{"formula": "Y2Ag2SeSTe2", "sg": "Cm", "xc": "r2SCAN meta-GGA", "YAgSeTe–YAgSTe mixing energy (R-3m endmembers as reference) [meV per atom]": 8.761}